When the reaction Si(CH3)(OC(CH3)(CHC(CH3)(O)))* → acac* + SiCH3* on Co(0001) (acac: acetylacetonate) is calculated with harmonic transition-state theory on rev-vdW-DF2 (remark: this method missed its lab check on barriers), the log10(kf/s⁻¹) at 200 °C is 6.3, the log10(kf/s⁻¹) at 300 °C is 7.4, the log10(kf/s⁻¹) at 400 °C is 8.2 and the log10 of the backward rate constant in site⁻¹ s⁻¹ at 300 °C and unit coverages is 8.7.

When the reaction O-H* + MoO2Cl2 → O-MoO2Cl* + HCl at a full inhibitor layer of butanethiol (bound by BuSH + OH* → C4H9S* + H2O; 4.1 per nm²), less one molecule per cell, on amorphous MoO3 with 4.1 OH/nm² (model of the native oxide on Mo) (at a gas pressure of 10 Pa, in a 1.46 nm² simulation cell) is calculated with transition-state theory on optB88-vdW//r²SCAN+rVV10 (remark: not checked against measurements; one patch of a glass that a learned potential made; with estimated vibrations), the log₁₀ of the net reaction rate per surface site (s⁻¹) at 250 °C, side reactions ignored is 1.6, the log₁₀ of the net reaction rate per surface site (s⁻¹) at 400 °C, side reactions ignored is 1.3 and the log₁₀ of the net reaction rate per surface site (s⁻¹) at 550 °C, side reactions ignored is 1.1.

We ran r²SCAN + one-dimensional multiphonon theory with HSE06 coupling on an O self-interstitial in baddeleyite-type hafnia (N↑ − N↓ equivalent to 0 μB at q = +2 and 1 μB at q = +1) (remark: one charge would lose its carrier to a band; from an extrapolated curve; other routes probably dominate; such values missed their lab check badly, and real capture can be far faster) and found that its direct multiphonon electron capture cross-section at room temperature, charge state +2 is 4.7e-15 cm².

We ran transition-state theory on PBE0-D3(BJ) on the gas-phase reaction B(NEtMe)3 → BH(NEtMe)2 + MeN=CHMe (remark: not checked against measurements) and found that its log10 of the first-order rate coefficient at the high-pressure limit, in s⁻¹, at 200 °C is -17.0, its log10 of the first-order rate coefficient at the high-pressure limit, in s⁻¹, at 300 °C is -11.6 and its log10 of the first-order rate coefficient at the high-pressure limit, in s⁻¹, at 400 °C is -7.7.

We ran PBE0-D3(BJ)//ωB97X-D3(BJ) on dissociative ionization of gas-phase NHCl by electron impact to give NCl⁺ + H + 2e⁻ (remark: not checked against measurements) and found that its thermochemical threshold at 0 K is 14.22 eV.

When the reaction O-SiH3* + H2O → O-SiH2(OH)* + H2 (co-reactant's ligand exchange; following O-H* + SiH3(NiPr2) → O-SiH3* + HNiPr2; the grafted Si is bonded to one O of the surface) on non-crystalline SiO2 with 4.1 surface OH per nm² (1.45 nm² slab cell) is calculated with transition-state theory on ωB97M-V//r²SCAN+rVV10 (remark: r2SCAN+rVV10 missed its lab check on barriers; one patch of a glass that a learned potential made), the log10 k_ads→TS (k in s⁻¹) at 300 °C is -1.2 and the log10 k_ads→TS (k in s⁻¹) at 400 °C is 0.4.

When a single adsorbed Cu atom on Cu(111) with Cl coadsorbed at 0.25 ML is calculated with RPBE (remark: not checked against measurements; the added element's arrangement is assumed), the lowest hopping diffusion barrier is 0.380 eV.

When the gas-phase reaction LaCl2(SH) → LaCl2 + SH is calculated with r²SCAN-D4//PBE0-D3(BJ) (remark: not checked against measurements), the enthalpy of bond dissociation at 298 K is 385.7 kJ/mol.

When an O vacancy holding two H (charge +2) in non-crystalline In-Zn oxide of metal composition In:Zn = 1:3 is calculated with r²SCAN (remark: not checked against measurements; a learned potential made the glass; without the cell's charged background, about 0.2 eV higher per unit of positive charge; with the core hole its sign may differ), the initial-state ΔEB(O 1s) (mean for non-hydroxyl O within 4 Å of the defect, referenced to the same atoms in the defect-free cell, averaged over 4 sites) is 0.15 eV, the lowest of 4 per-site averages of the initial-state O 1s XPS binding energy shift for non-hydroxyl oxygen within 4 Å of the defect, with respect to the same atoms in its absence is 0.09 eV and the defect-induced change in the average initial-state 1s binding energy of the same non-hydroxyl oxygen atoms within 4 Å of the defect (maximum across 4 sites) is 0.21 eV.

When O2 as a molecular interstitial in a low-density model of amorphous InGaZnO4 at 5.53 g/cm³ (site next to a void, relaxing at q = 0 to triplet O2 with no O–metal bonds, Fermi level at the CBM, referenced to gas-phase O2) is calculated with r²SCAN (remark: a learned potential made the glass; not checked against measurements, and a related check on crystals missed; without dispersion; one site in one model), the energy required to form the defect in charge state 0 is -0.17 eV.

We ran transition-state theory with Eckart tunneling on ωB97M-V//ωB97X-D3(BJ) on the gas-phase silylation GeCl4 + SiH2Cl2 → GeCl3SiHCl2 + HCl (remark: not checked against measurements) and found that its log10 k at 100 °C (high-pressure limit, k in cm³ molecule⁻¹ s⁻¹) is -49.8, its log10 k at 200 °C (high-pressure limit, k in cm³ molecule⁻¹ s⁻¹) is -42.3, its log10 k at 300 °C (high-pressure limit, k in cm³ molecule⁻¹ s⁻¹) is -37.3 and its log10 k at 400 °C (high-pressure limit, k in cm³ molecule⁻¹ s⁻¹) is -33.8.

When the etch step (*N)2(*NH)Si(NH2) + HF(g) → (*N)(*NH)SiF(NH2) + *NH (HF breaking the Si-N back bond (to *N), with a neighbouring group of the surface as the proton's relay) on NH2/NH-terminated β-Si3N4(0001) (6.0 and 6.0 nm⁻², respectively) (lateral cell area of 1.50 nm²) is calculated with transition-state theory on ωB97M-V//r²SCAN+rVV10 (remark: r2SCAN+rVV10 missed its lab check on barriers), the log10 of the rate in s⁻¹ at which a free site reacts over the barrier with the gas at 1 Torr, 25 °C is -21.6, the log10 of the rate in s⁻¹ at which a free site reacts over the barrier with the gas at 1 Torr, 250 °C is -11.4, the log10 of the rate in s⁻¹ at which a free site reacts over the barrier with the gas at 1 Torr, 600 °C is -5.9, the log10 k_ads→TS (s⁻¹) at 25 °C, adsorbed state as reactant is -21.5, the log10 k_ads→TS (s⁻¹) at 250 °C, adsorbed state as reactant is -7.0 and the log10 k_ads→TS (s⁻¹) at 600 °C, adsorbed state as reactant is 0.8.

We ran PBE0-D3(BJ)//ωB97X-D3(BJ) on the dissociative attachment of a free electron to ZrF2Cl2 (gas phase, products ZrF2Cl⁻ and Cl) (remark: not checked against measurements) and found that its thermochemical threshold at 0 K is 3.96 eV.

When La-site Cr in hexagonal lanthana in P-3m1 (ground-state structure at each charge state q) is calculated with r²SCAN (remark: not checked against measurements), the (−1/0) CTL above the VBM is 2.52 eV, the pressure coefficient of the (0/-1) charge transition level with respect to the valence band edge is 3 meV/GPa and the pressure dependence of the (0/-1) level depth below EC, d(EC − ET)/dP is -1 meV/GPa.

We ran r²SCAN molecular dynamics on the recoil ejection of N from the surface of (10-10) face of AlN with no adsorbed species (kick 50° from the outward normal at a random open azimuth to the N atom, which has 3 N-Al bonds to the surface and is outermost, 0.93 nm² cell at 0 K, one trajectory after a recoil of 10.58 eV) and found that its N kinetic energy perpendicular to the surface at 88.5 fs is 0.34 eV.

We ran r²SCAN + dilute-defect thermodynamics on IrSi (iridium monosilicide) in Pnma (0.2 at.% Ir-rich) (remark: this method missed its lab check on diffusion in compounds; the perfect crystal would probably distort at 0 K; the crystal distorts easily, so it may depend on the cell; may not be converged with the cell's size) and found that its apparent activation energy for diffusion parallel to c by the Si interstitial mechanism at 300 °C, formation and migration energies combined is 4.61 eV.